Calculated properties

| formula | case | method | remark | formation energy at the most stable site (charge +1) [eV] | formation energy at the most stable site (charge -1, counting only the hydride at -1) [eV] |
|---|---|---|---|---|---|
| hydrogen interstitial defect in amorphous In-Ga-Mg oxide of metal composition In:Ga:Mg = 1:1:1 | 154-atom sample no. 2, Fermi level at the conduction band minimum, against ½H2 | r²SCAN | a learned potential made the glass; not checked against measurements | -0.57 | 0.61 |
| hydrogen interstitial defect in amorphous In-Si-Zn oxide of metal composition In:Si:Zn = 3:1:2 | 145-atom sample no. 4, Fermi level at the conduction band minimum, against ½H2 | HISS | a learned potential made the glass; not checked against measurements | -0.62 | 0.06 |